pyrochlore Sc2Ge2O7 was studied in HSE06 hybrid DFT, where its calculated minimum direct band gap equals 5.74 eV, its calculated electronic band gap Eg with SOC included equals 5.63 eV, its density equals 5.23 g cm⁻³ and its E_compound − E_competing phases equals 20 meV/atom.
ZnAl2GeAs4 (space group I-42m) was studied in r2SCAN meta-GGA, where its shear elastic modulus equals 44 GPa and its tensile modulus equals 110 GPa.
The (100) facet of Li2GeSe2S (space group Cmc2_1) (against: water) was studied in HSE06, as a correction to r2SCAN+rVV10, where its ionisation energy calculated with HSE06 equals 6.17 eV and its EA (HSE06) equals 3.38 eV.
Hf7ZrO16 (space group P1) was studied in r2SCAN meta-GGA, where its calculated energy band gap equals 4.77 eV.